When one nitrogen atom incorporated substitutionally on the titanium sublattice 4.2 Å beneath the C49-TiSi2(021) surface terminated by silicon (axes a < c < b, N relaxes off the site) is calculated with rev-vdW-DF2 (remark: the real surface would probably be partly covered by its own adatoms), the height h of N above the top atoms of the bare surface is -2.80 angstrom, the off-site relaxation distance of nitrogen is 1.73 angstrom, the distance between N and the closest Si atom is 1.79 angstrom, the distance between N and the closest Ti atom is 2.08 angstrom, the net charge on nitrogen (Bader partitioning) is -2.16 e and the maximum relaxation distance of any host atom is 0.24 angstrom.

When a substitutional N impurity at a lattice site 0.7 Å beneath the (111) surface of Mo (structural relaxation displaces nitrogen from the site) is calculated with rev-vdW-DF2, the height h of N above the top atoms of the bare surface is 0.20 angstrom, the off-site relaxation distance of nitrogen is 1.51 angstrom, the distance between N and the closest Mo atom is 1.95 angstrom, the net charge on nitrogen (Bader partitioning) is -1.18 e and the maximum relaxation distance of any host atom is 0.36 angstrom.

We ran rev-vdW-DF2 on the transition state for diffusion of N into the Si-terminated tetragonal MoSi2(112) surface (the most weakly bound atom of an adsorbed layer of 4.8 N atoms/nm² (4 per cell), with the others left on the surface, between its most stable site on the surface and that up to 2.15 Å deep) and found that its height h of N above the top atoms of the bare surface is -0.49 angstrom, its distance between N and the closest Si atom is 1.71 angstrom, its distance d_N–N to the nearest neighbouring N of the overlayer is 2.61 angstrom and its net charge on nitrogen (Bader partitioning) is -1.92 e.

We ran rev-vdW-DF2 on substitutional N at a lattice site 1.9 Å below the ferromagnetic Co(0001) surface (structural relaxation displaces nitrogen from the site) and found that its height h of N above the top atoms of the bare surface is -0.86 angstrom, its off-site relaxation distance of nitrogen is 1.76 angstrom, its distance between N and the closest Co atom is 1.79 angstrom, its net charge on nitrogen (Bader partitioning) is -0.98 e, its change in the slab's magnetic moment is -3.4 μB and its maximum relaxation distance of any host atom is 0.14 angstrom.

We ran rev-vdW-DF2 on N* on Ru(0001) (6 N adatoms per cell (10.5 nm⁻²), the most weakly bound one in its preferred site while the rest remain adsorbed) (remark: metastable, as a structure with two adatoms bonded lies lower) and found that its height h of N above the top atoms of the bare surface is 1.24 angstrom, its distance between N and the closest Ru atom is 1.93 angstrom, its distance d_N–N to the nearest neighbouring N of the overlayer is 2.71 angstrom and its net charge on nitrogen (Bader partitioning) is -0.69 e.

When N in place of one Si atom 2.5 Å below the Si-terminated tetragonal WSi2(112) surface (N relaxes off the site) is calculated with rev-vdW-DF2 (remark: metastable, as a structure with a displaced host atom lies lower), the height h of N above the top atoms of the bare surface is -1.19 angstrom, the off-site relaxation distance of nitrogen is 2.12 angstrom, the distance between N and the closest Si atom is 1.82 angstrom, the distance between N and the closest W atom is 2.15 angstrom, the net charge on nitrogen (Bader partitioning) is -2.05 e and the maximum relaxation distance of any host atom is 0.92 angstrom.

We ran rev-vdW-DF2 on subsurface interstitial N under the Cu(100) surface (1.7 N atoms/nm², most stable site up to 2.15 Å deep) and found that its height h of N above the top atoms of the bare surface is -1.64 angstrom, its distance between N and the closest Cu atom is 1.92 angstrom and its net charge on nitrogen (Bader partitioning) is -1.09 e.

When a single N_Si defect in the first atomic layer of Co/Si-terminated CoSi(100) (structural relaxation displaces nitrogen from the site) is calculated with rev-vdW-DF2, the height h of N above the top atoms of the bare surface is 0.34 angstrom, the off-site relaxation distance of nitrogen is 0.96 angstrom, the distance between N and the closest Co atom is 1.81 angstrom, the net charge on nitrogen (Bader partitioning) is -0.81 e and the maximum relaxation distance of any host atom is 0.54 angstrom.

When N substituting for one Al atom at a depth of 4.4 Å in Al/Ir-terminated IrAl(110) (structural relaxation displaces nitrogen from the site) is calculated with rev-vdW-DF2, the height h of N above the top atoms of the bare surface is -3.29 angstrom, the off-site relaxation distance of nitrogen is 1.60 angstrom, the distance between N and the closest Al atom is 1.82 angstrom, the distance between N and the closest Ir atom is 2.08 angstrom, the net charge on nitrogen (Bader partitioning) is -1.22 e and the maximum relaxation distance of any host atom is 0.41 angstrom.